Relaxed structures from a DFT study of these cases:
- an O vacancy with added F near the interface of amorphous ZrO2 on amorphous Al2O3
- an O vacancy near the interface of amorphous ZrO2 on amorphous Al2O3

They can include metastable forms and reference structures, such as a clean host or a free molecule. Learned potentials proposed many of the starting structures, and made any amorphous part.

A periodic cell (Al52FO157Zr40, net moment 1 μB), relaxed in r2SCAN:
250
Lattice="11 0 0 0 11 0 0 0 23.5601" pbc="T T T"
O 0.701 4.5 0.126
Al 3.28 7.122 0.062
Zr 0.023 6.549 0.152
Zr 4.612 2.262 0.422
Zr 1.112 9.457 0.367
O 9.605 3.088 0.507
O 3.723 5.396 0.53
O 7.089 7.232 0.505
O 2.309 0.145 0.553
Zr 8.118 1.796 0.814
Zr 4.482 9.974 1.003
O 10.103 8.271 1.053
Zr 8.048 8.882 1.067
O 1.671 7.542 1.245
O 4.385 7.759 1.384
O 8.585 10.934 1.416
O 7.448 4.962 1.59
O 0.845 1.925 1.655
O 6.311 9.792 1.732
Zr 5.362 5.777 1.858
O 4.343 1.075 1.982
O 5.003 3.667 1.99
O 10.235 5.849 2.108
Zr 0.001 3.791 2.154
O 0.779 9.789 2.381
O 6.969 1.628 2.591
O 3.345 9.864 2.663
Zr 2.083 0.577 2.755
O 1.631 4.295 3.043
Zr 10.682 8.011 3.058
O 8.511 8.937 3.117
Zr 3.002 7.918 3.21
Zr 8.287 5.332 3.409
O 3.963 6.13 3.353
O 6.665 6.701 3.352
Zr 7.421 10.778 3.388
Zr 5.174 2.383 3.59
O 9.492 3.573 3.569
O 1.307 7.007 3.867
O 3.316 1.541 4.129
O 6.947 3.919 4.216
O 9.031 0.678 4.268
O 0.968 0.731 4.447
O 9.416 6.946 4.389
O 6.11 9.611 4.468
Zr 2.643 5.015 4.583
O 4.389 3.909 4.673
Zr 7.473 7.952 4.878
O 10.979 8.932 4.947
Zr 8.364 2.487 5.036
O 3.479 8.444 5.084
O 6.441 1.484 5.169
Zr 10.434 10.784 5.539
O 1.806 3.407 5.622
O 7.536 5.978 5.68
O 8.578 9.532 5.712
Zr 2.321 1.416 5.967
Zr 5.813 4.771 5.951
Zr 10.874 7.146 6.102
Zr 4.778 9.483 6.15
O 1.581 5.926 6.159
O 10.082 1.983 6.271
O 10.183 5.161 6.286
O 4.127 0.457 6.393
O 4.146 5.933 6.384
O 7.716 3.456 6.714
O 6.496 8.333 6.66
O 1.293 10.856 6.766
O 4.87 3.304 7.179
Zr 0.742 4.119 7.205
Zr 5.799 1.462 7.388
O 7.829 0.813 7.549
Zr 8.492 5.232 7.538
O 1.107 8.091 7.461
Zr 7.834 9.697 7.596
O 9.951 10.467 7.611
Zr 2.887 6.903 7.651
O 9.393 7.295 7.681
O 1.631 2.324 7.91
O 6.425 5.368 7.928
O 3.78 8.739 7.866
O 5.862 10.401 7.961
Zr 9.588 1.609 8.234
O 10.032 3.728 8.432
O 1.492 5.474 8.544
Zr 0.788 9.863 8.475
Zr 5.114 4.303 9.007
O 4.139 1.093 9.125
O 6.272 2.494 9.133
O 4.029 6.088 9.369
O 0.061 0.764 9.522
O 8.402 9.279 9.515
O 8.599 5.558 9.573
Zr 4.396 9.922 9.56
O 3.247 3.656 9.741
Zr 2.24 1.765 9.819
O 2.245 10.436 9.787
Zr 9.48 7.428 9.921
O 8.955 2.152 10.104
O 0.04 8.743 10.064
O 5.842 8.495 10.25
O 2.232 7.43 10.372
Zr 2.131 5.317 10.471
Zr 9.62 4.037 10.609
O 0.854 3.674 10.66
Zr 5.422 1.839 10.84
O 5.825 10.923 10.852
O 5.618 4.068 11.02
O 10.661 6.048 11.097
Zr 4.34 7.37 11.065
Zr 7.328 9.609 11.238
Zr 10.198 0.829 11.446
O 3.587 1.739 11.524
O 8.432 7.78 11.606
Zr 1.547 8.97 11.623
O 3.641 9.2 11.603
O 1.24 1.395 11.806
O 8.227 0.367 11.957
O 8.293 4.418 12.174
O 3.204 5.901 12.203
O 10.159 2.703 12.264
F 6.193 6.584 12.301
O 10.899 10.086 12.338
Al 0.862 3.158 12.394
Al 6.603 4.119 12.412
O 6.401 2.297 12.825
Al 10.799 6.277 12.87
Al 2.687 1.219 12.961
O 1.127 7.468 13.067
O 0.652 4.766 13.234
Al 7.601 7.302 13.166
O 7.02 9.059 13.203
Al 8.143 1.377 13.487
O 2.068 10.478 13.456
O 2.172 2.883 13.593
O 9.142 6.313 13.707
O 4.229 0.651 13.801
Al 2.755 6.589 13.815
O 9.803 0.753 13.898
O 6.662 4.664 14.078
Al 0.289 10.68 14.09
Al 8.463 4.604 14.196
O 3.542 8.19 14.175
Al 5.582 1.604 14.312
Al 3.573 10.016 14.42
O 8.63 2.845 14.458
O 6.976 0.53 14.6
O 4.394 5.888 14.657
Al 6.85 9.762 14.818
Al 1.504 4.08 14.862
O 6.789 7.274 14.925
O 0.828 1.192 15.129
Al 10.205 2.125 15.119
Al 4.918 7.555 15.194
Al 5.417 4.661 15.317
O 1.955 5.816 15.258
O 5.197 9.505 15.424
O 10.78 9.643 15.424
O 5.213 2.858 15.521
O 10.802 3.84 15.511
O 8.188 9.219 15.836
O 3.062 10.795 15.95
O 8.433 5.212 15.995
Al 8.18 7.353 16.118
Al 2.178 1.327 16.244
O 2.373 3.186 16.187
O 9.952 7.099 16.41
O 9.604 1.229 16.52
Al 10.227 5.2 16.633
Al 9.315 10.426 16.56
Al 0.044 8.459 16.705
O 4.321 7.376 16.859
Al 2.251 6.248 16.994
O 5.847 4.899 17.07
Al 4.343 10.318 17.169
Al 5.483 2.43 17.298
O 1.619 7.92 17.335
O 5.278 0.76 17.405
O 7.227 2.854 17.528
Al 7.633 4.653 17.516
O 0.704 5.509 17.546
O 7.339 7.182 17.694
Al 8.477 1.656 17.768
O 10.328 9.694 17.836
O 8.004 10.976 17.825
O 2.469 1.537 17.949
Al 2.52 3.381 17.972
Al 5.598 7.643 18.017
O 9.57 4.37 18.126
O 3.178 5.181 18.081
O 5.533 9.369 18.207
O 2.971 10.07 18.387
O 4.39 3.166 18.579
Al 4.888 4.985 18.64
Al 2.131 8.655 18.87
Al 6.893 10.225 18.92
O 1.145 3.538 19.139
Al 0.133 5.041 19.223
O 9.101 2.061 19.333
O 7.594 5.116 19.253
O 5.298 6.589 19.369
Al 10.677 10.372 19.436
Al 2.666 0.497 19.45
Al 7.993 6.954 19.466
O 0.838 0.627 19.746
O 9.723 6.852 19.66
O 7.65 8.835 19.721
Al 8.794 3.842 19.786
O 0.679 8.983 19.841
O 1.114 6.237 20.157
O 3.046 7.912 20.151
O 6.677 0.424 20.278
Al 0.974 2.3 20.391
O 5.326 4.431 20.449
O 2.727 1.991 20.477
Al 3.955 3.207 20.571
Al -0.001 7.547 20.597
O 9.427 10.785 20.579
Al 8.237 1.279 20.726
O 10.239 4.242 20.74
O 3.733 10.626 20.753
Al 2.682 6.303 20.99
O 7.819 3.049 21.071
Al 5.696 6.075 21.183
O 7.251 6.94 21.188
O 2.96 4.519 21.328
Al 5.252 0.289 21.443
Al 7.225 8.677 21.428
Al 3.947 8.871 21.375
O 5.045 2.222 21.586
O 5.642 9.358 21.715
Al 6.351 3.461 21.847
O 4.303 6.948 21.933
O 0.41 2.397 22.09
O 0.044 8.064 22.298
Al 9.495 10.621 22.331
O 8.425 1.001 22.494
Al 10.319 3.846 22.546
O 6.342 5.066 22.609
O 1.93 6.343 22.64
O 8.385 9.278 22.606
O 9.39 5.494 22.937
O 3.09 8.919 23.024
Al 2.463 4.54 23.1
O 0.032 10.951 23.077
O 5.093 0.365 23.218
O 2.729 2.768 23.422
Al 1.244 1.522 23.482
O 6.562 2.701 23.502
Al 7.728 5.686 23.519

A periodic cell (Al52FO157Zr40, net moment 1 μB), relaxed in r2SCAN:
250
Lattice="11 0 0 0 11 0 0 0 23.5601" pbc="T T T"
Al 7.74 5.643 0.032
O 0.711 4.497 0.088
Al 3.305 7.118 0.09
Zr 0.034 6.546 0.161
Zr 4.614 2.237 0.43
O 9.611 3.082 0.45
Zr 1.116 9.449 0.372
O 3.744 5.394 0.544
O 7.091 7.206 0.533
O 2.313 0.13 0.558
Zr 8.132 1.804 0.863
O 10.099 8.283 1.043
Zr 4.479 9.969 1.046
Zr 8.032 8.873 1.075
O 1.68 7.545 1.274
O 4.386 7.758 1.428
O 8.579 10.931 1.43
O 0.852 1.917 1.634
O 7.415 4.914 1.638
O 6.311 9.79 1.76
Zr 5.39 5.761 1.907
O 4.334 1.051 1.991
O 4.962 3.642 2.001
Zr 10.977 3.788 2.091
O 10.293 5.879 2.113
O 0.762 9.791 2.382
O 6.955 1.609 2.631
O 3.329 9.852 2.711
Zr 2.064 0.573 2.75
O 1.609 4.269 3.038
Zr 10.645 8.01 3.046
O 8.503 8.918 3.123
Zr 2.983 7.91 3.247
O 9.447 3.421 3.365
O 3.934 6.125 3.388
O 6.628 6.701 3.392
Zr 7.432 10.769 3.436
Zr 8.325 5.277 3.521
Zr 5.159 2.386 3.598
O 1.272 7.022 3.917
O 3.301 1.525 4.134
O 9.055 0.709 4.217
O 6.798 3.891 4.204
O 0.957 0.734 4.448
O 9.41 6.952 4.425
O 6.052 9.587 4.476
Zr 2.594 4.991 4.556
O 4.309 3.883 4.714
Zr 7.442 7.928 4.861
Zr 8.339 2.557 4.971
O 10.931 8.953 4.956
O 6.428 1.46 5.205
O 3.434 8.403 5.173
Zr 10.396 10.82 5.505
O 1.741 3.387 5.621
O 7.518 5.95 5.678
O 8.49 9.621 5.665
Zr 5.78 4.751 5.941
Zr 2.316 1.418 5.952
Zr 10.888 7.154 6.07
Zr 4.774 9.469 6.15
O 1.577 5.912 6.173
O 10.049 1.986 6.279
O 10.183 5.169 6.29
O 4.119 0.442 6.407
O 4.149 5.933 6.451
O 7.651 3.441 6.728
O 6.486 8.315 6.667
O 1.29 10.867 6.767
O 4.84 3.297 7.197
Zr 0.73 4.117 7.204
Zr 5.817 1.475 7.341
Zr 8.472 5.21 7.508
O 1.099 8.096 7.458
O 7.809 0.789 7.62
Zr 2.875 6.906 7.645
Zr 7.823 9.679 7.579
O 9.935 10.454 7.591
O 9.369 7.327 7.668
O 1.635 2.332 7.93
O 6.419 5.371 7.938
O 3.768 8.746 7.986
O 5.842 10.394 7.959
Zr 9.559 1.606 8.223
O 10.017 3.724 8.427
Zr 0.761 9.879 8.436
O 1.535 5.457 8.558
Zr 5.131 4.3 8.996
O 4.15 1.105 9.115
O 6.265 2.501 9.137
O 4.068 6.099 9.413
O 0.029 0.761 9.523
O 8.398 9.282 9.52
Zr 4.34 10.062 9.519
O 8.601 5.561 9.553
Zr 2.197 1.785 9.825
O 3.258 3.656 9.788
O 2.232 10.498 9.752
Zr 9.469 7.427 9.886
O 8.943 2.162 10.118
O 0.064 8.724 10.059
O 5.774 8.485 10.222
O 2.287 7.408 10.358
Zr 2.134 5.292 10.478
O 0.852 3.651 10.642
Zr 9.609 4.04 10.593
Zr 5.426 1.861 10.844
O 5.805 10.928 10.834
O 5.622 4.071 11.036
O 10.668 6.049 11.076
Zr 4.359 7.318 11.068
Zr 7.299 9.597 11.216
Zr 10.173 0.838 11.445
O 3.63 9.175 11.443
O 3.584 1.676 11.506
O 8.384 7.752 11.571
Zr 1.524 8.961 11.602
O 1.224 1.394 11.813
O 8.207 0.354 11.951
O 8.291 4.43 12.167
O 3.279 5.906 12.214
O 10.154 2.715 12.267
F 6.111 6.656 12.327
O 10.894 10.079 12.327
Al 0.858 3.154 12.388
Al 6.615 4.09 12.421
O 6.398 2.287 12.833
Al 10.805 6.276 12.847
Al 2.682 1.215 12.958
O 1.149 7.461 13.03
O 0.69 4.78 13.197
Al 7.6 7.309 13.161
O 7.037 9.07 13.194
O 2.084 10.454 13.418
Al 8.134 1.368 13.487
O 2.187 2.892 13.57
O 9.155 6.321 13.688
O 4.218 0.66 13.82
Al 2.785 6.586 13.818
O 9.8 0.75 13.884
O 6.669 4.69 14.064
O 3.58 8.197 14.115
Al 0.292 10.673 14.075
Al 8.472 4.611 14.19
Al 5.578 1.601 14.335
O 8.624 2.846 14.447
Al 3.576 10.017 14.424
O 6.977 0.53 14.603
O 4.402 5.904 14.672
Al 6.863 9.763 14.816
Al 1.52 4.078 14.85
O 6.805 7.287 14.916
O 0.843 1.191 15.091
Al 10.208 2.127 15.099
O 1.96 5.82 15.247
Al 4.937 7.572 15.189
Al 5.435 4.679 15.319
O 5.203 9.509 15.407
O 10.798 9.645 15.42
O 5.222 2.884 15.508
O 10.806 3.85 15.471
O 8.203 9.226 15.831
O 3.036 10.758 15.949
O 8.44 5.221 15.981
Al 8.194 7.362 16.12
Al 2.178 1.311 16.238
O 2.369 3.175 16.178
O 9.965 7.104 16.403
O 9.622 1.237 16.511
Al 10.232 5.199 16.623
Al 9.325 10.434 16.563
Al 0.055 8.466 16.711
O 4.342 7.413 16.852
Al 2.244 6.242 16.993
O 5.866 4.911 17.066
Al 4.35 10.307 17.163
O 5.263 0.77 17.313
Al 5.491 2.437 17.284
O 1.63 7.917 17.338
O 7.236 2.852 17.514
Al 7.65 4.649 17.51
O 0.704 5.505 17.539
O 7.355 7.192 17.692
Al 8.495 1.665 17.766
O 10.34 9.705 17.837
O 8.014 10.986 17.815
O 2.478 1.526 17.939
Al 2.535 3.371 17.968
Al 5.614 7.655 18.024
O 9.567 4.354 18.1
O 3.192 5.176 18.054
O 5.565 9.387 18.205
O 2.993 10.062 18.391
O 4.405 3.166 18.565
Al 4.901 4.986 18.639
Al 2.147 8.65 18.879
Al 6.932 10.221 18.932
O 1.152 3.539 19.128
Al 0.141 5.05 19.226
O 7.608 5.115 19.244
O 9.11 2.06 19.336
O 5.302 6.59 19.362
Al 10.687 10.371 19.45
Al 2.685 0.49 19.452
Al 8.019 6.949 19.462
O 9.755 6.83 19.642
O 0.858 0.62 19.743
O 7.704 8.838 19.718
Al 8.799 3.839 19.783
O 0.686 8.976 19.836
O 1.141 6.233 20.159
O 3.058 7.915 20.165
O 6.693 0.429 20.273
Al 0.995 2.296 20.378
O 5.341 4.428 20.446
O 2.749 1.997 20.456
Al 3.976 3.209 20.586
Al 0.018 7.539 20.601
O 9.442 10.794 20.597
Al 8.252 1.282 20.744
O 10.243 4.258 20.725
O 3.742 10.626 20.761
Al 2.704 6.308 21.01
O 7.835 3.048 21.076
Al 5.72 6.067 21.192
O 7.264 6.942 21.162
O 2.978 4.522 21.335
Al 7.249 8.672 21.42
Al 3.965 8.867 21.392
Al 5.269 0.278 21.451
O 5.063 2.216 21.595
O 5.666 9.357 21.683
Al 6.374 3.448 21.873
O 4.329 6.945 21.939
O 0.424 2.393 22.067
O 0.061 8.062 22.298
Al 9.492 10.627 22.356
O 8.419 1.001 22.517
Al 10.33 3.849 22.519
O 6.382 5.058 22.607
O 8.388 9.273 22.614
O 1.955 6.353 22.657
O 9.395 5.497 22.956
O 3.116 8.911 23.043
Al 2.486 4.54 23.109
O 0.042 10.95 23.076
O 5.089 0.336 23.225
O 2.741 2.76 23.411
Al 1.25 1.512 23.467
O 6.567 2.683 23.526

A periodic cell (Al52FO157Zr40, charge +3), relaxed in r2SCAN:
250
Lattice="11 0 0 0 11 0 0 0 23.5601" pbc="T T T"
O 0.724 4.511 0.106
Zr 0.027 6.538 0.189
Zr 1.127 9.477 0.306
Zr 4.612 2.237 0.426
O 2.328 0.146 0.496
O 9.612 3.086 0.517
O 3.853 5.367 0.493
O 6.965 7.183 0.495
Zr 8.105 1.802 0.798
O 9.888 8.159 1.008
Zr 7.935 8.848 1.037
Zr 4.42 10 1.035
O 4.327 7.742 1.436
O 8.513 10.912 1.377
O 1.383 7.641 1.45
O 0.86 1.927 1.626
O 7.456 4.939 1.569
O 6.233 9.78 1.786
Zr 5.405 5.734 1.901
O 4.314 1.027 1.984
O 4.997 3.628 2.025
O 10.209 5.756 2.084
Zr 0.007 3.776 2.156
O 0.583 9.958 2.252
O 6.951 1.622 2.573
Zr 2.025 0.589 2.749
O 3.182 9.812 2.652
Zr 10.653 8.16 2.928
O 1.672 4.304 2.998
O 8.489 8.967 3.093
Zr 2.99 7.867 3.246
O 6.71 6.703 3.341
Zr 8.36 5.346 3.356
O 3.973 6.093 3.383
Zr 7.43 10.783 3.373
Zr 5.178 2.325 3.598
O 9.541 3.586 3.615
O 1.225 7.051 3.96
O 3.309 1.526 4.13
O 6.995 3.951 4.208
O 9.017 0.701 4.267
O 9.458 6.98 4.326
O 0.959 0.746 4.456
O 6.119 9.638 4.498
Zr 2.714 4.876 4.564
O 4.443 3.848 4.723
O 10.982 9.044 4.829
Zr 7.51 7.948 4.865
Zr 8.371 2.519 5.05
O 3.483 8.393 5.121
O 6.451 1.521 5.188
Zr 10.405 10.835 5.547
O 1.749 3.347 5.598
O 7.582 6.013 5.696
O 8.6 9.516 5.727
Zr 0.133 7.143 5.788
Zr 2.343 1.39 5.974
Zr 5.896 4.749 5.962
O 1.715 5.845 6.116
Zr 4.803 9.442 6.179
O 10.094 1.994 6.29
O 4.165 0.417 6.402
O 10.25 5.389 6.434
O 4.241 5.918 6.445
O 6.484 8.305 6.638
O 7.776 3.523 6.719
O 1.319 10.834 6.761
O 4.934 3.277 7.189
Zr 0.742 4.11 7.203
Zr 5.839 1.413 7.389
O 1.071 8.032 7.38
O 7.839 0.761 7.54
Zr 8.506 5.345 7.583
Zr 2.93 6.861 7.631
O 9.972 10.443 7.61
Zr 7.889 9.538 7.665
O 1.675 2.334 7.917
O 8.978 7.524 7.913
O 6.453 5.372 7.951
O 3.745 8.729 7.968
O 5.878 10.338 8.002
Zr 9.55 1.602 8.244
O 10.052 3.733 8.435
Zr 0.779 9.825 8.425
O 1.591 5.428 8.531
Zr 5.16 4.276 8.99
O 4.157 1.08 9.108
O 6.285 2.462 9.156
O 4.091 6.085 9.399
O 0.052 0.766 9.516
Zr 4.349 10.046 9.528
O 8.611 5.557 9.618
O 8.475 9.49 9.668
Zr 2.186 1.75 9.825
O 3.291 3.627 9.78
O 2.235 10.472 9.753
Zr 9.421 7.474 9.969
O 8.945 2.158 10.114
O 0.099 8.693 10.056
O 5.798 8.483 10.206
O 2.284 7.371 10.375
Zr 2.162 5.26 10.462
Zr 9.623 4.045 10.611
O 0.872 3.649 10.658
Zr 5.406 1.865 10.864
O 5.747 10.926 10.89
O 5.636 4.078 11.029
O 10.651 6.049 11.107
Zr 4.404 7.303 11.055
Zr 7.275 9.651 11.275
Zr 10.155 0.821 11.434
O 3.64 9.136 11.44
O 3.556 1.672 11.506
O 8.317 7.776 11.61
Zr 1.532 8.946 11.609
O 1.204 1.377 11.825
O 8.181 0.4 11.987
O 8.295 4.429 12.199
O 3.268 5.909 12.22
O 10.147 2.701 12.268
O 10.884 10.061 12.319
Al 0.849 3.141 12.399
Al 6.615 4.088 12.426
F 6.074 6.665 12.359
O 6.37 2.297 12.844
Al 10.789 6.273 12.87
Al 2.663 1.205 12.963
O 1.145 7.453 13.052
O 0.661 4.765 13.236
Al 7.566 7.329 13.196
O 6.999 9.088 13.245
O 2.075 10.438 13.42
Al 8.133 1.382 13.517
O 2.186 2.891 13.574
O 9.133 6.344 13.714
O 4.2 0.656 13.831
Al 2.744 6.609 13.813
O 9.793 0.742 13.903
O 6.649 4.681 14.075
O 3.572 8.199 14.128
Al 0.28 10.665 14.062
Al 8.458 4.621 14.186
Al 5.561 1.607 14.332
Al 3.562 10.014 14.433
O 8.635 2.859 14.464
O 6.963 0.555 14.64
O 4.377 5.888 14.665
Al 1.517 4.088 14.851
O 6.777 7.268 14.937
Al 6.846 9.791 14.854
O 0.85 1.198 15.07
Al 10.212 2.131 15.105
Al 4.929 7.569 15.178
Al 5.414 4.656 15.321
O 1.956 5.832 15.261
O 5.185 9.511 15.447
O 10.797 9.651 15.421
O 5.204 2.864 15.535
O 10.819 3.849 15.518
O 8.198 9.215 15.834
O 8.442 5.22 15.99
O 3.033 10.772 15.967
Al 8.197 7.352 16.103
Al 2.172 1.329 16.226
O 2.372 3.186 16.176
O 9.971 7.102 16.406
O 9.643 1.236 16.517
Al 9.326 10.434 16.547
Al 10.234 5.215 16.626
Al 0.051 8.472 16.708
O 4.311 7.362 16.838
Al 2.271 6.276 16.991
O 5.842 4.909 17.066
Al 4.346 10.305 17.166
Al 5.486 2.428 17.305
O 1.629 7.938 17.348
O 5.259 0.757 17.405
O 7.232 2.862 17.532
Al 7.619 4.662 17.497
O 0.703 5.552 17.567
Al 8.496 1.667 17.749
O 7.359 7.165 17.681
O 10.326 9.698 17.835
O 7.994 10.995 17.78
O 2.441 1.54 17.937
Al 2.518 3.39 17.959
Al 5.613 7.626 17.993
O 9.569 4.384 18.13
O 3.166 5.188 18.07
O 5.537 9.352 18.193
O 2.983 10.08 18.41
O 4.366 3.162 18.557
Al 4.867 4.978 18.624
Al 2.121 8.667 18.89
Al 6.899 10.233 18.884
O 1.131 3.579 19.115
O 7.631 5.123 19.245
O 9.138 2.044 19.317
Al 0.11 5.11 19.261
O 5.303 6.578 19.34
Al 2.631 0.527 19.447
Al 8.044 6.982 19.436
Al 10.657 10.382 19.437
O 0.81 0.652 19.727
O 9.779 6.814 19.651
O 7.708 8.855 19.664
Al 8.805 3.811 19.781
O 0.67 8.998 19.854
O 6.677 0.431 20.242
O 1.117 6.242 20.244
O 3.041 7.924 20.168
Al 0.901 2.335 20.374
O 5.327 4.42 20.406
O 2.678 2.042 20.451
Al 3.94 3.226 20.578
Al 0.008 7.57 20.637
O 9.417 10.776 20.594
Al 8.242 1.264 20.706
O 10.249 4.21 20.736
O 3.692 10.676 20.758
O 7.801 3.019 21.025
Al 2.694 6.323 21.032
Al 5.756 6.061 21.123
O 7.281 6.971 21.133
Al 5.262 0.302 21.424
O 2.974 4.55 21.352
Al 7.231 8.706 21.359
Al 3.95 8.908 21.352
O 5.023 2.216 21.575
O 5.643 9.386 21.603
Al 6.351 3.438 21.824
O 4.38 6.951 21.889
O 0.404 2.398 22.091
O 0.087 8.087 22.335
Al 9.464 10.618 22.354
O 8.409 1.012 22.485
O 6.407 5.053 22.522
Al 10.328 3.852 22.557
O 8.329 9.283 22.597
O 2.023 6.405 22.75
O 9.398 5.499 22.924
O 3.151 8.894 23.034
Al 2.499 4.552 23.131
O 0.022 10.95 23.057
O 5.096 0.335 23.209
O 2.747 2.776 23.419
Al 1.256 1.529 23.456
O 6.544 2.706 23.491
Al 7.729 5.68 23.499
Al 3.527 7.09 23.52
